DFT results

| compound | theory | remark | electronic energy change of the reaction, ΔE [eV] | Gibbs free energy of reaction at 200 °C and 1 bar partial pressure of each gas [eV] | Gibbs free energy of reaction at 300 °C and 1 bar partial pressure of each gas [eV] | Gibbs free energy of reaction at 400 °C and 1 bar partial pressure of each gas [eV] |
|---|---|---|---|---|---|---|
| reaction Mo(C6H6)2(g) + Si2H6(g) → MoSi2(s) + C6H6(g) + 3 C2H2(g) + 3 H2(g) | optB88-vdW//rev-vdW-DF2 | this method missed its lab check, putting depositions too far uphill | 3.93 | 0.20 | -0.50 | -1.21 |